Simulation summary

Within HSE06 ΔSCF on r2SCAN+rVV10 geometries, a C atom (in C2H5; bonded to 3 H and C) of reacted C2H4 (turned into C2H5 (with H from the slab, on Si)) on H-terminated Si<sub>0.5</sub>Ge<sub>0.5</sub>(100)-(2×1) (one H per dimer atom) (coverage 0.82 per nm²) (remark: not checked against measurements; one random arrangement of the alloy; other products may be lower) is found to have a C 1s core-electron binding energy shift (ΔCEBE) relative to C bound to 2 H and C in an isolated C<sub>2</sub>H<sub>4</sub> molecule of -1.45 eV.

A C atom (bonded to 3 H and C; 1.8 Å below the adsorbate-free surface's top heavy atom) of intact adsorbed Hf(MeCp)2Me(OMe) on dried a-SiO<sub>2</sub> with strained, exposed Si atoms and 1.4 free OH groups per nm² (coverage 0.69 per nm²) was studied in r2SCAN ΔSCF on r2SCAN+rVV10 geometries (remark: not checked against measurements; one small patch, and a learned potential made the glass; the surface is metastable, as it has a lower form), where its core-level C 1s binding-energy shift (relative to C bonded to 3 H and C in gaseous Hf(MeCp)2Me(OMe)) equals -0.63 eV, its initial-state part of the C 1s shift (relative to C bonded to 3 H and C in gaseous Hf(MeCp)2Me(OMe)) equals 0.30 eV and its final-state (screening) part of the C 1s shift (relative to C bonded to 3 H and C in gaseous Hf(MeCp)2Me(OMe)) equals -0.93 eV.

Within RPBE ΔSCF on r2SCAN+rVV10 geometries, a C atom (bonded to 3 H and N; one of 4 alike) of intact adsorbed SiMe2(NMe2)2 on clean (111) surface of copper (coverage 1.14 per nm²) (remark: not checked against measurements; the hole is probably overscreened in this small cell) is found to have a vacuum-referenced C 1s binding-energy shift (work function of the adsorbate-free surface added) vs. gas-phase SiMe2(NMe2)2 (C bonded to 3 H and N) of -0.52 eV.

Within RPBE ΔSCF on r2SCAN+rVV10 geometries, a C atom (bonded to H and 2 C, and to Mo of the surface; C-C 1.43 to 1.45 Å, C-surface Mo 2.58 Å; one of 2 alike) of intact adsorbed benzotriazole on clean (110) surface of molybdenum (coverage 0.89 per nm²) (remark: not checked against measurements) is found to have a core-level C 1s binding-energy shift (relative to C bonded to H and 2 C in gaseous benzotriazole, 1.38 and 1.41 Å from its heavy neighbours, after adding the adsorbate-free surface's work function) of -1.43 eV.